Simulation summary

Task: estimate the MACE-MPA-0 (machine-learned potential) result for ClF5O2W2 (C2/m, No. 12) (remark: doubtful: it includes the strain energy of another functional's geometry).
Answer: ΔH_mix relative to WOF3 (Cmcm) and WOCl3 (Cmcm) 63.95 meV per atom

Q: What does rVV10 give for Cl3F3O2W2 (Pm, No. 6) (remark: doubtful: the cell and its end members may not have kept one structure)?
A: The ΔH_mix relative to WOF3 (Cmcm) and WOCl3 (Cmcm) is -36.36 meV per atom.